Computed values

Formula & Space group & System & Theory & Result & measured \\
\hline
zinc-blende ScN & - & - & PBEsol & energy of formation -1.72 eV/atom & ScN (Fm-3m): formation enthalpy = -285 kJ/mol (298 K) \\
CoZnTe2 & P-4m2 & +3% biaxial strain in the (001) plane & B3LYP & net moment 0.00 μB/atom & - \\
Ga6P5As & P3m1 & - & PBE0 & calculated band gap 2.74 eV & - \\
ZrTiV$_{2}$Si$_{4}$ & Pmmm, no. 47 & - & PBEsol & density 5.178 g/cm³; mean distance to the nearest neighbour 2.522 Å; lattice constant a 3.532 Å; lattice constant b 4.295 Å; lattice constant c 7.469 Å; mean distance from the Zr site to its 12 nearest neighbours 2.798 Å & - \\